First-principles data

Ni31Si12 (P321) by RPBE//rev-vdW-DF2 -> ΔH_f(298 K), harmonic approximation -0.464 eV per atom
Mo2C (Pbcn) by r²SCAN+rVV10//rev-vdW-DF2 (remark: not checked against measurements) -> ΔH_f(298 K), harmonic approximation -0.165 eV per atom
Cu3N (Pm-3m) by rev-vdW-DF2 (remark: not checked against measurements) -> Δ_fH at T = 298 K, harmonic, referenced to Cu(s) + N2(g) at p(N2) = 1 bar 0.263 eV per atom
D011 nickel trialuminide by rev-vdW-DF2 -> ΔH_f(298 K), harmonic approximation -0.415 eV per atom
rock-salt TiN (Fm-3m) by rev-vdW-DF2 (remark: not checked against measurements) -> Δ_fH at T = 298 K, harmonic, referenced to Ti(s) + N2(g) at p(N2) = 1 bar -1.909 eV per atom
Nb5Si3 (I4/mcm) by optB88-vdW//rev-vdW-DF2 -> ΔH_f(298 K), harmonic approximation -0.589 eV per atom
Cu2P7 (C2/m) by r²SCAN+rVV10//rev-vdW-DF2 (remark: not checked against measurements) -> formation enthalpy at 298 K including harmonic vibrational contributions, with solid Cu and black phosphorus as reference states -0.151 eV per atom
Ti7Br16 (Pnnm) by rev-vdW-DF2 (remark: not checked against measurements; has imaginary modes; open d shells are described poorly without a U) -> Δ_fH at T = 298 K, harmonic, referenced to Ti(s) + Br2(g) at p(Br2) = 1 bar -1.406 eV per atom
CoP2 (cobalt diphosphide) (P2_1/c) by optB88-vdW//rev-vdW-DF2 (remark: not checked against measurements) -> formation enthalpy at 298 K including harmonic vibrational contributions, with solid Co and black phosphorus as reference states -0.539 eV per atom
MoO2I2 (C2/c) by optB88-vdW//rev-vdW-DF2 (remark: not checked against measurements; has imaginary modes; its phonons are doubtful) -> formation enthalpy at 298 K in the harmonic approximation, referenced to solid Mo, O2 gas at 1 bar and I2 gas at 1 bar -1.439 eV per atom
beta-ditantalum hydride by r²SCAN+rVV10//rev-vdW-DF2 (remark: not checked against measurements) -> Δ_fH at T = 298 K, harmonic, referenced to Ta(s) + H2(g) at p(H2) = 1 bar -0.178 eV per atom
Al9Rh2 (P2_1/c) by r²SCAN+rVV10//rev-vdW-DF2 -> ΔH_f(298 K), harmonic approximation -0.504 eV per atom